Computed values

According to r2SCAN+rVV10, RaAl2Po2Te2 (space group No. 66) has a cell volume per atom of 38.0 Å^3/atom.
According to GGA-PBE, K2Re3As3 (space group P-6m2) has a cell volume per atom of 24.6 Å^3/atom.